First-principles data

Sn_Ga (site 2 of 2) in rhombohedral AlGaSb2 in No. 160 (1/8 substitution) was studied in r²SCAN, where its theoretical width of the largest electronic gap close to E_F equals 0.513 eV and its theoretical highest occupied to lowest unoccupied eigenvalue gap equals 0.000 eV.
Neutral F_i in orthorhombic Al3GaAs3Sb in No. 25 (32-atom supercell) was studied in LDA, where its theoretical width of the largest electronic gap close to E_F equals 0.660 eV and its theoretical highest occupied to lowest unoccupied eigenvalue gap equals 0.000 eV.